diffusion of the interstitial O along the Σ5 (310)[001] symmetric tilt grain boundary in fluorite CoSi2 by PBEsol (remark: not checked against measurements) -> segregation energy of the defect from the CoSi2 lattice interior (negative = trapped at the boundary) -1.54 eV